Computed values

Compound & Space group & Functional & Result \\
\hline
Nb$_5$NaSe$_8$ & C2/m & r2SCAN meta-GGA & mean atomic volume 20.9 Å^3/atom \\
ZrMnSi & Pnma & r2SCAN meta-GGA & mean absorption cross section per unit volume of a small sphere in water at wavelengths from 400 to 700 nm 14.0 μm² per μm³ \\